Calculations on gaseous Cu(allyl)⁺ (doublet, cation of: (allyl)copper) with ωB97X-D3(BJ) yield a shortest Cu-C distance (center to ligand) of 2.080 Å and a longest Cu-C distance (center to ligand) of 2.282 Å.
Calculations on gaseous Cu(vtms)⁻ (singlet, in loosely held pieces, anion of: (vinyltrimethylsilane)copper) with ωB97X-D3(BJ) yield a shortest Cu-C distance of 4.191 Å.
Calculations on gaseous CuCp(N2)⁺ (doublet, cation of: (cyclopentadienyl)(dinitrogen)copper) with ωB97X-D3(BJ) (remark: a structure keeps a stray imaginary mode) yield a shortest Cu-C distance (center to ligand) of 2.245 Å, a longest Cu-C distance (center to ligand) of 2.268 Å, a Cu-N distance (center to ligand) of 1.944 Å and a Cp-Cu-N angle of 178 degrees.
With PBE0-D3(BJ), we obtain for gaseous CuCp(OH2) a shortest Cu-C distance (centre to ligand) of 1.994 Å, a longest Cu-C distance (centre to ligand) of 2.561 Å, a Cu-O distance (centre to ligand) of 1.960 Å, an intrinsic atomic orbital charge on the central Cu of 0.72 e and a Bader charge on the central Cu of 0.51 e.
With ωB97X-D3(BJ), we obtain for gaseous Cu(allyl)⁻ (doublet, rearranged, anion of: (allyl)copper) a shortest Cu-C distance of 2.010 Å.
Calculations on gaseous CuCp(C2Me2) (name: (2-butyne)(cyclopentadienyl)copper) with ωB97X-D3(BJ) yield a shortest Cu-C distance (center to ligand) of 2.004 Å, a longest Cu-C distance (center to ligand) of 2.236 Å and a C2Me2-Cu-Cp angle of 179 degrees.